Calculated properties

## wurtzite GaN (P63mc), Mg on Ga's site next to Mg on Ga's site, charge -1, spin 1/2, about Cs symmetry, nucleus: Ga with 4 N at 1.93 to 1.96 Å, 4.96 Å from the atom with the most spin, mean of 2 alike
DD-PBE0 on HSE06 geometries results
remark: the isotropic part lacks core polarization
Fermi contact term for ⁶⁹Ga: -8.89 MHz
Ga-69 dipolar hyperfine constant A_dip (A∥ = A_iso + 2A_dip): 1.65 MHz

## beta-Ga2O3 (C2/m), Tc on Ga's site, charge +2, spin 1, on the Ga site with 6 O at a mean 2.00 Å, about C1 symmetry, nucleus: Ga with 6 O at 1.91 to 2.16 Å, 3.13 Å from the atom with the most spin
DD-PBE0 on HSE06 geometries results
remark: the isotropic part lacks core polarization
Fermi contact term for ⁶⁹Ga: 43.3 MHz
Ga-69 dipolar hyperfine constant A_dip (A∥ = A_iso + 2A_dip): 2.07 MHz